First-principles data

Calculations on Ag2 Au8 Bi1 in C2/m with DFT (r2SCAN) yield an interband ε2 (0.5 eV) of 109, an interband ε2 (0.75 eV) of 77, an interband ε2 (1 eV) of 50, an interband ε2 (1.25 eV) of 37, an interband ε2 (1.5 eV) of 23 and an interband ε2 (2 eV) of 11. Calculations on Ag1 Mo1 Zn2 in P4/mmm with DFT (r2SCAN) yield an interband ε2 (0.5 eV) of 15, an interband ε2 (0.75 eV) of 23, an interband ε2 (1 eV) of 24, an interband ε2 (1.25 eV) of 32, an interband ε2 (1.5 eV) of 30 and an interband ε2 (2 eV) of 21. Calculations on Rh1 Zn1 Zr2 in P4/mmm with DFT (r2SCAN) yield an interband ε2 (0.5 eV) of 29, an interband ε2 (0.75 eV) of 30, an interband ε2 (1 eV) of 45, an interband ε2 (1.25 eV) of 32, an interband ε2 (1.5 eV) of 22 and an interband ε2 (2 eV) of 19. With r2SCAN+rVV10, we obtain for Br5 Na2 Sn1 in Cmcm an interband ε2 (3 eV) of 0.76 and an interband ε2 (5 eV) of 2.6.